DFT results

r2SCAN+rVV10 predicts that fluorine-modified amorphous HfO2 in which 1.7 out of 6.7 OH per nm² have been substituted by F (1.20 nm² cell) (remark: one patch of a glass that a learned potential made) has a change in the vacuum level from the unmodified surface, with potentials aligned deep in the slab of 0.46 eV.
HSE06//r2SCAN+rVV10 gives initially bare rutile TiO2(110), after replacing 1.7 O per nm² by 2 F each (1.15 nm² cell) (remark: a rebuilt layer, which a real surface needn't reach; sensitive to the slab's thickness) a change in the vacuum level from the unmodified surface, with potentials aligned deep in the slab of 0.66 eV.